Calculated properties

Calculations on ordered Sb2Se0.5STe1.5 (No. 8) with N12 (remark: doubtful: it includes the strain energy of another functional's geometry) yield an enthalpy of mixing ΔH_mix from the R3m end members Sb4Se3Te3 and Sb4S3Te3 of -2.106 meV atom⁻¹.